DFT results

Formula, Symmetry, Case, Method, Remark, Result
bcc K, -, -, vdW-DF2, -, elastic modulus C33 4.4 GPa
IrRhHf2, "Cmcm, orthorhombic", 193Ir nuclear gamma resonance (NGR) spectrum, r²SCAN, -, QS(Ir) 2.65 mm/s; Vzz(Ir) 15.1 ×10²¹ V/m²; EFG asymmetry (Ir) 0.95
Sc4FeRh3, I4/mmm, -, r²SCAN, -, Sc 3d projected DOS at the Fermi level (states/eV per Sc atom) 0.22; Fe 3d projected DOS at the Fermi level (states/eV per Fe atom) 0.21; Rh 4d projected DOS at the Fermi level (states/eV per Rh atom) 0.21
Zn3AuAg4Ba2, "P-4m2, tetragonal", -, r²SCAN, -, Vzz(Au) 12.1 ×10²¹ V/m²; EFG asymmetry (Au) 0.00
grossite Al4CaO7, -, "gadolinium-for-calcium substitution (Gd_Ca), optimal growth conditions for forming the defect", r2SCAN with HSE06 band edges, -, charge-state +1 formation energy (EF at the VB maximum) -3.85 eV; charge-state 0 formation energy (EF at the VB maximum) 1.89 eV; charge-state -1 formation energy (EF at the VB maximum) 8.04 eV
Pt6IrNi, "I4/mmm, tetragonal", -, r²SCAN, -, Vzz(Ir) -5.41 ×10²¹ V/m²; EFG asymmetry (Ir) 0.00
MnPtSi, Pnma, -, r2SCAN + spin-orbit coupling, -, Mn orbital magnetic moment (spin quantization axis along c) 0.020 μB; Pt orbital magnetic moment (spin quantization axis along c) -0.001 μB; Si orbital magnetic moment (spin quantization axis along c) -0.004 μB; Mn orbital magnetic moment (spin quantization axis along b) 0.026 μB; Pt orbital magnetic moment (spin quantization axis along b) 0.003 μB; Si orbital magnetic moment (spin quantization axis along b) -0.003 μB
Cu3Au(110) [Pm-3m] contact to InGaSb2(100) [P-4m2] [zincblende (110)], -, -, r2SCAN+rVV10 with HSE06 band edges, this method failed a lab check: a barrier's change between two metals on one substrate, Ec − EF at the interface -0.13 eV; EF − Ev at the interface 0.22 eV